Calculated properties

At the r²SCAN+rVV10 with HSE06 band edges level, cubic ZnS(110) on top of hexagonal BN(0001) shows a valence offset (film less substrate) of 0.00735 eV and a conduction offset (film less substrate) of -2.11 eV. According to r²SCAN+rVV10 with HSE06 band edges, Pnma MoO3(100) on P63/mmc MoTe2(0001) has a valence offset (film less substrate) of -3.23 eV and a conduction offset (film less substrate) of -1.23 eV. According to r²SCAN+rVV10 with HSE06 band edges, trigonal AgScSe2(10-12) on top of orthorhombic BaI2(101) has a valence offset (film less substrate) of 1.17 eV and a conduction offset (film less substrate) of -1.38 eV. At the r²SCAN+rVV10 with HSE06 band edges level, hexagonal CdSe(11-20) on top of hexagonal MgTe(10-10) shows a valence offset (film less substrate) of -0.00142 eV and a conduction offset (film less substrate) of -1.66 eV. According to r²SCAN+rVV10 with HSE06 band edges, tetragonal XeF2(101) on top of tetragonal Ba2OTe(001) has a valence offset (film less substrate) of -2.15 eV and a conduction offset (film less substrate) of -0.686 eV. At the r²SCAN+rVV10 with HSE06 band edges level, rhombohedral Tl2O(0001) on top of rhombohedral RbHoS2(11-20), lattice match 2 (remark: 4f levels left out) shows a valence offset (film less substrate) of 0.678 eV and a conduction offset (film less substrate) of -1.51 eV. At the r²SCAN+rVV10 with HSE06 band edges level, rock-salt TmN(100) on top of kesterite Cu2ZnSnS4(001) (remark: 4f levels left out) shows a valence offset (film less substrate) of 0.0650 eV and a conduction offset (film less substrate) of -0.329 eV. According to r²SCAN+rVV10 with HSE06 band edges, C2/c PaCl5(11-1) on Fm-3m CaF2(111) has a valence offset (film less substrate) of 2.25 eV and a conduction offset (film less substrate) of -3.74 eV. At the r²SCAN+rVV10 with HSE06 band edges level, cubic GaSb(110) on top of cubic Y3Al5O12(110) shows a valence offset (film less substrate) of 3.99 eV and a conduction offset (film less substrate) of -1.64 eV. According to r²SCAN+rVV10 with HSE06 band edges, tetragonal AgAlS2(101) on top of cubic InP(110) has a valence offset (film less substrate) of -0.573 eV and a conduction offset (film less substrate) of 1.24 eV. According to r²SCAN+rVV10 with HSE06 band edges, monoclinic Pb2O3(10-2) on top of trigonal SiO2(10-10) has a valence offset (film less substrate) of 1.41 eV and a conduction offset (film less substrate) of -4.47 eV. According to r²SCAN+rVV10 with HSE06 band edges, cubic CaTe(100) on top of tetragonal HgCdTe2(001) [zincblende (100)] has a valence offset (film less substrate) of -0.218 eV and a conduction offset (film less substrate) of 1.37 eV. At the r²SCAN+rVV10 with HSE06 band edges level, zinc-blende AlSb(110) on top of tetragonal BiOI(001), lattice match 2 shows a valence offset (film less substrate) of 1.88 eV and a conduction offset (film less substrate) of 1.42 eV. According to r²SCAN+rVV10 with HSE06 band edges, InSe(0001) (P63/mmc) on top of cubic InP(111)B has a valence offset (film less substrate) of 0.474 eV and a conduction offset (film less substrate) of 0.214 eV. According to r²SCAN+rVV10 with HSE06 band edges, tetragonal CuBSe2(110) on top of orthorhombic InS(010) has a valence offset (film less substrate) of 0.530 eV and a conduction offset (film less substrate) of 0.987 eV. According to r²SCAN+rVV10 with HSE06 band edges, hexagonal CaAgP(10-10) on top of trigonal CaZn2As2(0001) has a valence offset (film less substrate) of 0.668 eV and a conduction offset (film less substrate) of -0.404 eV. According to r²SCAN+rVV10 with HSE06 band edges, Fm-3m GeTe(100) on P63/mmc MoTe2(0001) has a valence offset (film less substrate) of 0.774 eV and a conduction offset (film less substrate) of -0.153 eV. According to r²SCAN+rVV10 with HSE06 band edges, orthorhombic KCuO2(010) on top of cubic IrP3(110) has a valence offset (film less substrate) of -2.71 eV and a conduction offset (film less substrate) of -0.460 eV. At the r²SCAN+rVV10 with HSE06 band edges level, cubic AlAs(110) on top of cubic MgSe(100), lattice match 2 shows a valence offset (film less substrate) of 0.994 eV and a conduction offset (film less substrate) of 0.437 eV. According to r²SCAN+rVV10 with HSE06 band edges, P63mc GaN(11-20) on Fd-3m Si(110), fit 2 has a valence offset (film less substrate) of -1.68 eV and a conduction offset (film less substrate) of 0.402 eV. Experiment gives the interface of GaN with Si a valence band offset of 1.8 eV (in size) and a conduction band offset of 0.5 eV (in size). According to r²SCAN+rVV10 with HSE06 band edges, cubic ZnSe(110) on top of orthorhombic Sr3Sn2O7(100), lattice match 2 has a valence offset (film less substrate) of 0.845 eV and a conduction offset (film less substrate) of -0.944 eV. According to r²SCAN+rVV10 with HSE06 band edges, cubic ZnS(110) on top of orthorhombic CaTiO3(010), lattice match 4 has a valence offset (film less substrate) of 2.00 eV and a conduction offset (film less substrate) of 1.48 eV. At the r²SCAN+rVV10 with HSE06 band edges level, Fm-3m MgO(100) on Fm-3m NaBr(100), fit 2 shows a valence offset (film less substrate) of 0.600 eV and a conduction offset (film less substrate) of 1.96 eV. At the r²SCAN+rVV10 with HSE06 band edges level, rhombohedral KPrO2(10-14) on top of rhombohedral Al2O3(11-23) (remark: 4f levels left out) shows a valence offset (film less substrate) of 0.514 eV and a conduction offset (film less substrate) of -2.66 eV. According to r²SCAN+rVV10 with HSE06 band edges, Pnma Sb2Se3(101) on P-43m Cu3NbS4(110) has a valence offset (film less substrate) of -0.231 eV and a conduction offset (film less substrate) of -1.47 eV. At the r²SCAN+rVV10 with HSE06 band edges level, palmierite-type Ba3V2O8(0001) on top of trigonal La2O3(0001) shows a valence offset (film less substrate) of -0.931 eV and a conduction offset (film less substrate) of -0.863 eV. At the r²SCAN+rVV10 with HSE06 band edges level, monoclinic Cu2SnS3(010) on top of tetragonal CuInS2(110) shows a valence offset (film less substrate) of 0.522 eV and a conduction offset (film less substrate) of -0.0635 eV. According to r²SCAN+rVV10 with HSE06 band edges, half-Heusler ThNiSn(110) on top of tetragonal CuAlSe2(110) has a valence offset (film less substrate) of 0.983 eV and a conduction offset (film less substrate) of -1.09 eV. At the r²SCAN+rVV10 with HSE06 band edges level, orthorhombic SiS2(010) on top of rhombohedral Al2O3(0001) shows a valence offset (film less substrate) of -0.211 eV and a conduction offset (film less substrate) of -4.53 eV. According to r²SCAN+rVV10 with HSE06 band edges, monoclinic Ba3As14(010) on top of orthorhombic BaMgF4(010), lattice match 2 has a valence offset (film less substrate) of 5.76 eV and a conduction offset (film less substrate) of -1.95 eV. According to r²SCAN+rVV10 with HSE06 band edges, P63/mmc InSe(0001) on I-42d AgAlSe2(101) has a valence offset (film less substrate) of 0.135 eV and a conduction offset (film less substrate) of -1.05 eV. According to r²SCAN+rVV10 with HSE06 band edges, rhombohedral B6As(10-11) on top of c-BN(110) has a valence offset (film less substrate) of 0.554 eV and a conduction offset (film less substrate) of -1.85 eV.